{"formula": "cubic ZnRuBa₂O₆", "sg": "Fm3̄m", "xc": "SevenNet-0 (machine-learned potential)", "remark": "not the ground state; without LO-TO splitting", "highest zone-center phonon [cm⁻¹]": 667}
{"formula": "rhombohedral MgSnCd₃Se₅", "sg": "R3m", "xc": "PET-OMat-S (machine-learned potential)", "remark": "without LO-TO splitting", "highest zone-center phonon [cm⁻¹]": 242}
{"formula": "cubic SnPtY", "sg": "F4̄3m", "xc": "r2SCAN", "remark": "without LO-TO splitting", "highest zone-center phonon [cm⁻¹]": 175}
{"formula": "orthorhombic AuMgRbTe₂", "sg": "Cmme", "xc": "PET-MAD-S 1.6 (machine-learned potential)", "remark": "without LO-TO splitting", "highest zone-center phonon [cm⁻¹]": 285}
{"formula": "CsNbO3", "sg": "R3m", "xc": "r2SCAN+D3(BJ)-ATM", "remark": "without LO-TO splitting", "highest zone-center phonon [cm⁻¹]": 673}
{"formula": "tetragonal Ni₆IrFe", "sg": "P4/mmm", "xc": "r2SCAN", "remark": "doubtful; without LO-TO splitting", "highest zone-center phonon [cm⁻¹]": 268}
{"formula": "tetragonal GaIr₄Sc₅", "sg": "P4/mmm", "xc": "PET-OMat-S (machine-learned potential)", "remark": "without LO-TO splitting", "highest zone-center phonon [cm⁻¹]": 325}
{"formula": "CaCu2Sn2", "sg": "C2/m", "xc": "PBEsol", "remark": "without LO-TO splitting", "highest zone-center phonon [cm⁻¹]": 223}